Simulation summary

PBEsol predicts that Sn2Si3Ge (P21) has a mean distance from Ge to its 4 nearest neighbours of 2.594 Å and a mean distance from Sn to its 4 nearest neighbours of 2.700 Å.
WC predicts that the (1 0 0) face of Rh2Pt (I4/mmm) (t_film = 4.1 Å) has a density of states within about 0.2 eV of the Fermi level of 2.107 states/eV per atom.
PBEsol gives MnFe3Zn2Al2 (Fmmm) a bulk modulus of 151 GPa.
r2SCAN+SOC predicts that the Na_{Cd} defect in Cd2GeAs4 (Pnma) (site fraction 1/8) (remark: doubtful: it includes the strain energy of another functional's geometry) has a substitution energy of -0.10 eV.
r2SCAN gives Ag2Cu4AsPS8 (Pm) an onset of strong absorption (10 per μm) of 2.113 eV, a reflectance at 589 nm of 28.73 %, a refractive index at 589 nm of 3.238, an extinction coefficient at 589 nm of 0.459, a refractive index at 193 nm of 2.169 and an extinction coefficient at 193 nm of 1.385.
PBEsol gives the (11-20) face of ScCuSe2 (P3m1) (t_film = 7.8 Å) an electron affinity of 3.83 eV.
r2SCAN gives the (1 1 0) face of Ti2NbSn (Ama2) (t_film = 4.3 Å) a calculated band gap of 0.00 eV.
SevenNet-0 (machine-learned potential) predicts that Hf3TiPd2 (P4mm) has a volume of 18.8 Å³/atom.
HSE06 predicts that the (1 1 0) face of VRhNiZn (P4mm) (t_film = 5.7 Å) (remark: doubtful: it includes the strain energy of another functional's geometry) has a surface energy of 2.00 J/m2.
MS1 predicts that the (110) surface of MgHf3Pt2 (Pmc21) (7.8 Å film) has a work function of 3.53 eV.
r2SCAN gives BaAg2Zn2 (Fmmm) a density of states within about 0.4 eV of the Fermi level of 0.466 states/eV per atom.
HISS gives La4AlGa3O12 (P-1) a calculated band gap of 6.59 eV.
r2SCAN predicts that the (0 1 0) face of Ba3Pd2Cu2 (C2/m) (t_film = 10.9 Å) has a density of states within about 0.2 eV of the Fermi level of 0.494 states/eV per atom.
r2SCAN gives the neutral Ba_{i} defect in BaSrTe2 (R-3m) (28-atom simulation cell, with respect to the elemental phases) (remark: doubtful) a formation energy of 2.65 eV.
HSE12s predicts that a neutral N-on-As antisite (next to 3 Ga and 1 In) in InGa5N4As2 (Cm) (36-atom cell) has a density of states within about 0.4 eV of the Fermi level of 0.026 states/eV per atom.
PBEsol gives GaAl4As4Sb (I-4m2) an elastic constant C13 of 50.19 GPa, an elastic constant C33 of 100.1 GPa, an elastic constant C44 of 46.97 GPa, a Poisson's ratio (Hill average) of 0.267, a Vickers hardness (empirical estimate) of 5.595 GPa and a longitudinal speed of sound in a polycrystal of 5.311 km/s.